Calculated properties

ClInO₃Ra₂ in No. 129
functional: r2SCAN shifted to the HSE06 gap
refractive index at long wavelengths: 1.94
electronic permittivity: 3.77
refractive index at 589 nm: 1.99
birefringence at long wavelengths: 0.018
birefringence at 589 nm: 0.023
Abbe number: 26

TaNiSe2 in P21/c
functional: r2SCAN+rVV10
energy of formation: -0.66 eV per atom